Formula, Symmetry, Case, Method, Result
MgSiN2, P3m1, "S substituting for N (3-fold site), 1 in 18", GGA-PBEsol, unit-cell edge length a 3.151 angstrom; c lattice constant 5.306 angstrom; avg. dopant–NN distance (3 neighbors) 2.312 angstrom; relative change in mean atomic volume 5.029 %
CdZnSe2, P3m1, "(11-20) surface, 4.2 Å film", PBE0@PBE, IP 7.06 eV
rammelsbergite (NiAs2), -, "(100) facet, 9.3 Å thick film", GGA-PBEsol, mean nearest-neighbor separation 2.280 angstrom; slab thickness d between the centres of the outermost atoms 8.855 angstrom; separation of the closest pair of atoms 2.239 angstrom
ordered MnSe0.5Te0.5, Cm, "neutral Se vacancy defect (Vac_Se), cell size N_atoms = 32", LDA, total spin magnetic moment of the cell 0.000 Bohr magnetons; maximum atom-resolved spin moment 4.385 Bohr magnetons
Ba4Si3GeO12, P1, -, MACE-MPA-0 (machine-learned potential), V/N 17.1 Å³ per atom
Al3InP3As, Amm2, -, MACE-MPA-0 (machine-learned potential), mixing energy relative to In4P3As and Al4P3As in the Amm2 structure 29.04 meV atom⁻¹
anti-Ruddlesden–Popper Ca4As2O, I4/mmm, "(100) surface, 11.2 Å film", r2SCAN+rVV10, electron affinity (EA) 2.84 eV
Ru6Ga5Al, Pmmm, -, GGA-PBE, unit-cell edge length a 3.022 angstrom; b lattice parameter 6.047 angstrom; c lattice constant 9.070 angstrom